Simulation summary

Within PBEsol ΔSCF on r²SCAN+rVV10 geometries, a C atom (bonded to H and 2 C) of intact adsorbed acetylacetone (enol) on bare zinc-blende ZnS(110) (surface concentration Γ = 0.82 nm⁻²) (remark: its lab check passed, but had no case like this; less sure, as electrons probably drifted into a level that the hole pulls down) is found to have a core-level C 1s binding energy (from the vacuum level of the adsorbate-free surface, calibrated to one measured line) of 290.56 eV. Within r²SCAN ΔSCF on r²SCAN+rVV10 geometries, a C atom (in C2H5; bonded to 2 H and C, and to Al of the surface) of reacted AlEt3 (split into C4H10Al (on Al and N) and C2H5 (on Al)) on clean AlN(10-10) (surface concentration Γ = 1.08 nm⁻²) (remark: its lab check passed, but had no case like this; other products may be lower) is found to have a core-level C 1s binding energy (from the vacuum level of the adsorbate-free surface, calibrated to one measured line) of 288.24 eV. A C atom (bonded to O and 2 C, and to N of the surface) of intact adsorbed hexafluoroacetylacetone (enol) on a-Si2N2O with 1.7 NH2/nm², 3.4 OH/nm² and 3.4 NH/nm² (surface concentration Γ = 0.85 nm⁻²) was studied in HSE06 ΔSCF on r²SCAN+rVV10 geometries (remark: its lab check passed, but had no case like this; one small patch, and a learned potential made the glass; the surface is metastable, as it has a lower form; at best metastable, as a reacted form is lower), where its core-level C 1s binding energy (from the vacuum level of the adsorbate-free surface, calibrated to one measured line) equals 293.76 eV. A C atom (in C7H9; bonded to H and 2 C; C-C 1.39 to 1.40 Å) of the adsorbed product of the step Ru(EtCp)2 → Ru(EtCp)* + EtCp* on Ir(111) slab with a p(2×2) array of O adatoms in threefold fcc positions (¼ monolayer) (surface concentration Γ = 0.98 nm⁻²) was studied in PBEsol ΔSCF on r²SCAN+rVV10 geometries (remark: its lab check passed, but had no case like this; the product may have lower forms), where its core-level C 1s binding energy (from the Fermi level, calibrated to one measured line) equals 283.83 eV. Within PBEsol ΔSCF on r²SCAN+rVV10 geometries, a C atom (in C8H19N2Ta; bonded to 2 H, N and C; one of 2 alike) of the adsorbed product of the step O-H* + O-Ta(NtBu)(NEt2)2* → (O)2Ta(NtBu)(NEt2)* + HNEt2 (earlier: Ta(NtBu)(NEt2)3 binds at O-H and loses NEt2 as HNEt2) on a-InGaZnO4 (6.9 OH/nm²) (surface concentration Γ = 0.86 nm⁻²) (remark: its lab check passed, but had no case like this; one small patch, and a learned potential made the glass; the surface is metastable, as it has a lower form; the product may have lower forms) is found to have a core-level C 1s binding energy (from the vacuum level of the adsorbate-free surface, calibrated to one measured line) of 289.83 eV. A C atom (bonded to 2 C and Co, and to Ge of the surface) of intact adsorbed dicobalt hexacarbonyl tert-butylacetylene on clean Ge(100)-p(2×2) with buckled dimers (surface concentration Γ = 0.78 nm⁻²) was studied in HSE06 ΔSCF on r²SCAN+rVV10 geometries (remark: its lab check passed, but had no case like this; partly dissociated, with a bond stretched by over 18%), where its core-level C 1s binding energy (from the vacuum level of the adsorbate-free surface, calibrated to one measured line) equals 288.70 eV. Within PBEsol ΔSCF on r²SCAN+rVV10 geometries, a C atom (in C4H11O3P; bonded to 2 H, C and P) of reacted BuPO3H2 (bonded to the surface, from which Cl came loose) on Si(100)-(2×1), with one Cl on each dimer atom (coverage 0.42 per nm²) (remark: its lab check passed, but had no case like this; other products may be lower) is found to have a core-level C 1s binding energy (from the vacuum level of the adsorbate-free surface, calibrated to one measured line) of 291.12 eV. Within r²SCAN ΔSCF on r²SCAN+rVV10 geometries, a C atom (bonded to O and W; one of 5 alike) of intact adsorbed W(CO)6 on pristine (-111) facet of m-HfO2 (surface concentration Γ = 0.76 nm⁻²) (remark: its lab check passed, but had no case like this) is found to have a core-level C 1s binding energy (from the vacuum level of the adsorbate-free surface, calibrated to one measured line) of 292.21 eV.